First-principles data

triclinic SnAuF8 (space group P-1) (spin-paired calculation) was studied in PBE, where its formation energy equals -1.59 eV atom⁻¹.
Within PBE, HfTa2Os4IrB2 (space group P4/mbm) is found to have a formation energy of -0.44 eV atom⁻¹.
orthorhombic NiCoB2 (space group Pmmn) was studied in r2SCAN, where its formation energy equals -0.25 eV atom⁻¹.
Within PBE, hcp Ge is found to have a formation energy of 0.33 eV atom⁻¹.
tetragonal Cr2CsF6 (space group I41/amd) was studied in r2SCAN+U, where its formation energy equals -2.98 eV atom⁻¹.
Within r2SCAN+U, Sr3MgCoO6 (space group Cmcm) is found to have a formation energy of -2.52 eV atom⁻¹.
Within r2SCAN+rVV10, triclinic TiCCl5F3 (space group P-1) is found to have a formation energy of -1.70 eV atom⁻¹.
Within r2SCAN+U, orthorhombic VFeO4 (space group C2221) is found to have a formation energy of -2.01 eV atom⁻¹. In the lab, VFeO4 (P-1) shows a formation enthalpy of -277.72 kcal/mol (298 K).